Compound  Symmetry  Theory  Remark  Result
ZnInAlTe2Se2  No. 1  r²SCAN+rVV10 and r²SCAN  signs depend on the cell's orientation  piezoelectric strain coefficient (d11) 1.8 pC/N; piezoelectric strain coefficient (d12) -0.5 pC/N; piezoelectric strain coefficient (d13) -1.1 pC/N; piezoelectric strain coefficient (d14) -4.2 pC/N; piezoelectric strain coefficient (d15) 0.6 pC/N; piezoelectric strain coefficient (d16) 0.2 pC/N
LaYO2Te  No. 107  r2SCAN  signs depend on the cell's orientation  piezoelectric strain coefficient (d15) 62.9 pC/N; piezoelectric strain coefficient (d31) 1.7 pC/N; piezoelectric strain coefficient (d33) -1.3 pC/N
AuGeP  No. 5  r2SCAN  signs depend on the cell's orientation  piezoelectric strain coefficient (d14) -0.5 pC/N; piezoelectric strain coefficient (d16) 3.5 pC/N; piezoelectric strain coefficient (d21) 0.1 pC/N; piezoelectric strain coefficient (d22) -0.8 pC/N; piezoelectric strain coefficient (d23) 0.9 pC/N; piezoelectric strain coefficient (d25) -1.0 pC/N
Cu2FeGeS4  I-42m  r²SCAN and PBEsol+U  signs depend on the cell's orientation  piezoelectric strain coefficient (d14) 1.0 pC/N; piezoelectric strain coefficient (d36) -1.3 pC/N